First-principles data

rev-vdW-DF2 run on MoO₂Cl₂(ads) → MoO₂Cl(ads) + Cl(ads) on Mo(110) at an Al precoverage of 14.3 nm⁻², supercell area of 1.12 nm² finished: transition-state Mo–Cl bond length for the bond being broken = 2.72 angstrom, ν‡ (magnitude of the imaginary frequency, fixed slab) = 27 1/cm, net charge on the adsorbate at the saddle point (Bader partitioning) = -3.89 e, zero-point vibrational energy correction to the forward reaction barrier = -0.01 eV